Calculated properties

scalar-relativistic r2SCAN run on an isolated pair of neutral Cl and Cs atoms, lowest electronic state found, spin-unrestricted finished: number of excess majority-spin electrons at a distance of 1.3 Å = 2, number of excess majority-spin electrons at a distance of 1.4 Å = 0.00, number of excess majority-spin electrons at a distance of 1.5 Å = 0.00, number of excess majority-spin electrons at a distance of 1.6 Å = 0.00, number of excess majority-spin electrons at a distance of 1.8 Å = 0.00, number of excess majority-spin electrons at a distance of 2 Å = 0.00